MS-B86bl gives cubic HfCu₄Zn in F4̄3m, No. 216 a V/N of 13.3 Å^3/atom.
PET-OMAD-S (machine-learned potential) gives tetragonal KGaO₂ (potassium metagallate) in I4̄2d, No. 122 an isotropic shear modulus μ (Hill approximation) of 26.94 GPa, a Young's modulus E in the Hill approximation of 70.87 GPa, an elastic tensor component C11 of 143.3 GPa, an elastic tensor component C12 of 41.04 GPa, an elastic tensor component C13 of 52.15 GPa and an elastic tensor component C33 of 58.33 GPa.
r2SCAN gives rhombohedral La₃FeBi in R3m, No. 160 (ε_biax = +1% in the (0001) plane) a lowest Γ-point phonon frequency excluding acoustic modes (imaginary reported as negative) of -66.37 cm^-1.
PBEsol predicts that rhombohedral BaCaCuGe in R3m, No. 160 has a K0 of 21 GPa.
r2SCAN predicts that trigonal Ta₂W₂CN₃ in P3m1, No. 156 has an E_f of -0.71 eV atom⁻¹.
PBEsol predicts that CsRbCa2Bi2 in P4mm (remark: doubtful) has an ε∞ (isotropic average) of 7.112, a lattice thermal conductivity at 300 K, averaged over x, y and z of 1.094 W/(m·K), an in-plane (⊥ c) lattice thermal conductivity at 300 K of 1.363 W/(m·K), a lattice thermal conductivity κL along c at 300 K of 0.557 W/(m·K), a mean phonon thermal conductivity κph at 300 K, excluding phonon-isotope scattering of 1.118 W/(m·K) and a n∞ (orientational average) of 2.667.
PBEsol gives trigonal In₂GaTe₂Se in P3̄m1, No. 164 (remark: without LO-TO splitting) a highest optical phonon frequency at Γ of 131 cm^-1.
PBEsol predicts that tetragonal MgCuPd₂ in P4/mmm, No. 123 has an E_f of -0.45 eV atom⁻¹.
LAK gives rhombohedral InScZnO₄ in R3m, No. 160 a theoretical bandgap energy of 2.48 eV.
rVV10 gives trigonal ZrReSeTe₃ in P3m1, No. 156 a lowest Γ-point phonon frequency excluding acoustic modes (imaginary reported as negative) of 19.38 cm^-1.
HSE06 gives hexagonal HfPdSi in P6̄m2, No. 187 a K0 of 174 GPa.
optB86b-vdW predicts that monoclinic BiSbS₂Te in P2/m, No. 10 has an E_f of -0.29 eV atom⁻¹.
HSE06 predicts that rhombohedral Sn₂Cd₃SeTe₄ in R3̄m, No. 166 has a theoretical bandgap energy of 0.00 eV.
r2SCAN gives orthorhombic TaW₂MoSi₈ in Pmmm, No. 47 an intrinsic resistivity at 300 K of 24.3 μΩ·cm.
PBEsol gives cubic Pb₇SnTe₈ in Fm3̄m, No. 225 (remark: without LO-TO splitting) a highest optical phonon frequency at Γ of 108 cm^-1.
r2SCAN gives orthorhombic ordered Mg₀.₂₅Zn₀.₇₅Te in Pmm2, No. 25 an a-axis lattice constant of 4.376 Å, a b of 8.782 Å, a lattice parameter c of 6.211 Å, a crystallographic density Dx of 5.085 g cm⁻³ and a mean distance to the closest neighbouring atom of 2.667 Å.